DFT results

compound  space group  case  theory  remark  highest phonon wavenumber at q = 0 (without LO–TO splitting) [cm^-1]
ReFePd  P3m1  on the lattice of ReFeNi  DFT-r2SCAN  without LO-TO splitting  329
Cd3Pt4Zn  I4/mmm  -  DFT-r2SCAN  without LO-TO splitting  188